When a free-standing 0.71 nm thick (111) film of Ag (Fm-3m) (3 atomic layers, with 6.9 F atoms/nm² adsorbed in an ordered layer on the top face) is calculated with DFT-r2SCAN, the adsorption height of F relative to the highest film atom is 1.43 angstrom and the closest contact distance from adsorbed fluorine to any silver atom is 2.19 angstrom.